## Mo(110) (clean surface), surface Mo atom (bonded to 10 Mo, and to I of the adsorbate; level with the adsorbate-free surface's top heavy atom; one of 3 alike) beside reacted EtI (split into C2H5 (on Mo) and I (on Mo)), coverage 0.89 per nm²
r2SCAN on r2SCAN+rVV10 geometries results
remark: other products may be lower
ground-state Bader charge of Mo: 0.05 e
final-state partial charge on Mo from Bader analysis, including the charge of the core hole: -0.38 e